At the PBEsol on HSE06 geometries level, an interstitial O atom paired with a Pt substitutional (O$_{\mathrm{i}}$–Pt$_{\mathrm{Si}}$) in diamond cubic Si (charge -1, spin 1/2, about Cs symmetry, nucleus: Si with 4 Si at 2.32 to 2.37 Å, 3.86 Å from the atom with the most spin, mean of 2 alike) (remark: not a gapped ground state in this method; sensitive to the k-mesh; the isotropic part lacks core polarization) shows an isotropic ²⁹Si hyperfine coupling a of -17.7 MHz and an axial ²⁹Si hyperfine coupling b (A∥ = a + 2b) of -1.48 MHz.